Task: estimate the rev-vdW-DF2 result for cubic NaSrZnBi in #216 (remark: doubtful: the gap is so narrow that the bands may be inverted).
Answer: orientationally averaged effective hole mass (harmonic average) 0.246 m_e

Task: estimate the PBEsol result for trigonal RbScSe2 in #164.
Answer: orientationally averaged effective hole mass (harmonic average) 0.361 m_e, Voigt–Reuss–Hill shear modulus 24.94 GPa, E_Hill 62.63 GPa, C11 76.12 GPa and C12 25.91 GPa

Task: estimate the BEEF-vdW result for triclinic Sb2N2TeSe in #2 (remark: doubtful: it relaxed to a cell whose proportions differ from the given one's by over 8%).
Answer: orientationally averaged effective hole mass (harmonic average) 0.373 m_e

Q: What does LDA give for tetragonal MgPbP2 in #122?
A: The orientationally averaged effective hole mass (harmonic average) is 0.163 m_e, the Voigt–Reuss–Hill shear modulus is 23.07 GPa, the E_Hill is 60.97 GPa, the C11 is 74.51 GPa and the C12 is 47.46 GPa.